{"compound": "La₆BO₆N₃", "space_group": "Cmcm, #63", "system": "mobile holes (h⁺)", "method": "HSE06 + SOC", "Seebeck coefficient at 600 K (doping 1e+18 per cm³) [μV/K]": 711, "Seebeck coefficient at 600 K (doping 1e+19 per cm³) [μV/K]": 512, "Seebeck coefficient at 600 K (doping 1e+20 per cm³) [μV/K]": 313, "Seebeck coefficient at 600 K (doping 1e+21 per cm³) [μV/K]": 103}
{"compound": "Sr₂Mg₃H₁₀", "space_group": "C2/m, #12", "system": "mobile holes (h⁺)", "method": "HSE06 + SOC", "Seebeck coefficient at 600 K (doping 1e+18 per cm³) [μV/K]": 679, "Seebeck coefficient at 600 K (doping 1e+19 per cm³) [μV/K]": 481, "Seebeck coefficient at 600 K (doping 1e+20 per cm³) [μV/K]": 286, "Seebeck coefficient at 600 K (doping 1e+21 per cm³) [μV/K]": 112}
{"compound": "γ-germanium(II) selenide", "space_group": "P6₃mc, #186", "system": "mobile holes (h⁺)", "method": "HSE06 + SOC", "Seebeck coefficient at 600 K (doping 1e+18 per cm³) [μV/K]": -96, "Seebeck coefficient at 600 K (doping 1e+19 per cm³) [μV/K]": 51, "Seebeck coefficient at 600 K (doping 1e+20 per cm³) [μV/K]": 129}
{"compound": "Sr₄Sn₄O₁₁", "space_group": "Pm, #6", "system": "mobile holes (h⁺)", "method": "HSE06 + SOC", "Seebeck coefficient at 600 K (doping 1e+18 per cm³) [μV/K]": 574, "Seebeck coefficient at 600 K (doping 1e+19 per cm³) [μV/K]": 418, "Seebeck coefficient at 600 K (doping 1e+20 per cm³) [μV/K]": 226, "Seebeck coefficient at 600 K (doping 1e+21 per cm³) [μV/K]": 61}
{"compound": "CsAuF6", "space_group": "R-3", "system": "holes", "method": "HSE06 + SOC", "remark": "The holes are so heavy that they may hop rather than move in bands, which the calculation assumes", "Seebeck coefficient at 600 K (doping 1e+18 per cm³) [μV/K]": 813, "Seebeck coefficient at 600 K (doping 1e+19 per cm³) [μV/K]": 615, "Seebeck coefficient at 600 K (doping 1e+20 per cm³) [μV/K]": 416, "Seebeck coefficient at 600 K (doping 1e+21 per cm³) [μV/K]": 216}
{"compound": "sodium octafluoroprotactinate (Na₃PaF₈)", "space_group": "I4/mmm, #139", "system": "electrons in the conduction band", "method": "HSE06 + SOC", "remark": "The electrons are so heavy that they may hop rather than move in bands, which the calculation assumes", "Seebeck coefficient at 600 K (doping 1e+18 per cm³) [μV/K]": -860, "Seebeck coefficient at 600 K (doping 1e+19 per cm³) [μV/K]": -662, "Seebeck coefficient at 600 K (doping 1e+20 per cm³) [μV/K]": -463, "Seebeck coefficient at 600 K (doping 1e+21 per cm³) [μV/K]": -262}
{"compound": "HgCd₂Se₂S", "space_group": "Cmc2₁, #36", "system": "mobile holes (h⁺)", "method": "r2SCAN + SOC", "remark": "The undoped crystal's own electrons and holes change the coefficient by 10 μV/K or more up to 10¹⁸ per cm³ at 600 K and up to 10¹⁹ at 900 K, and the second set's often at heavier doping and lower temperature too. Those values, of which some even have their sign reversed, hang on the gap, and on giving electrons and holes the same relaxation time. r2SCAN usually makes a gap too narrow. HSE06 gives these bands a gap of 1.11 eV", "Seebeck coefficient at 600 K (doping 1e+18 per cm³) [μV/K]": 612, "Seebeck coefficient at 600 K (doping 1e+19 per cm³) [μV/K]": 426, "Seebeck coefficient at 600 K (doping 1e+20 per cm³) [μV/K]": 239, "Seebeck coefficient at 600 K (doping 1e+21 per cm³) [μV/K]": 105}
{"compound": "thulium pentaphosphide (TmP₅)", "space_group": "P2₁/m, #11", "system": "mobile holes (h⁺)", "method": "DFT-HSE06", "Seebeck coefficient at 600 K (doping 1e+18 per cm³) [μV/K]": 540, "Seebeck coefficient at 600 K (doping 1e+19 per cm³) [μV/K]": 353, "Seebeck coefficient at 600 K (doping 1e+20 per cm³) [μV/K]": 179, "Seebeck coefficient at 600 K (doping 1e+21 per cm³) [μV/K]": 89}
{"compound": "BaSnGeO₅", "space_group": "C2/c, #15", "system": "mobile holes (h⁺)", "method": "HSE06 + SOC", "Seebeck coefficient at 600 K (doping 1e+18 per cm³) [μV/K]": 756, "Seebeck coefficient at 600 K (doping 1e+19 per cm³) [μV/K]": 558, "Seebeck coefficient at 600 K (doping 1e+20 per cm³) [μV/K]": 359, "Seebeck coefficient at 600 K (doping 1e+21 per cm³) [μV/K]": 160}
{"compound": "LaMgSn2", "space_group": "I-42m", "system": "electrons", "method": "r2SCAN + SOC", "remark": "The undoped crystal's own electrons and holes change the coefficient by 10 μV/K or more up to 10²¹ per cm³ at 300 K, up to 10²¹ at 600 K and up to 10²¹ at 900 K, and the second set's often at heavier doping and lower temperature too. Those values, of which some even have their sign reversed, hang on the overlap, and on giving electrons and holes the same relaxation time. r2SCAN can close a real gap. HSE06 gives these bands no gap", "Seebeck coefficient at 600 K (doping 1e+18 per cm³) [μV/K]": 9, "Seebeck coefficient at 600 K (doping 1e+19 per cm³) [μV/K]": 8, "Seebeck coefficient at 600 K (doping 1e+20 per cm³) [μV/K]": 7, "Seebeck coefficient at 600 K (doping 1e+21 per cm³) [μV/K]": -1}
{"compound": "ordered In₀.₅Ga₀.₂₅Al₀.₂₅Te", "space_group": "C2, #5", "system": "electrons in the conduction band", "method": "HSE06 + SOC", "Seebeck coefficient at 600 K (doping 1e+18 per cm³) [μV/K]": -648, "Seebeck coefficient at 600 K (doping 1e+19 per cm³) [μV/K]": -467, "Seebeck coefficient at 600 K (doping 1e+20 per cm³) [μV/K]": -274, "Seebeck coefficient at 600 K (doping 1e+21 per cm³) [μV/K]": -90}
{"compound": "K4SiO4", "space_group": "P21/c", "system": "electrons", "method": "r2SCAN + SOC", "Seebeck coefficient at 600 K (doping 1e+18 per cm³) [μV/K]": -494, "Seebeck coefficient at 600 K (doping 1e+19 per cm³) [μV/K]": -298, "Seebeck coefficient at 600 K (doping 1e+20 per cm³) [μV/K]": -125}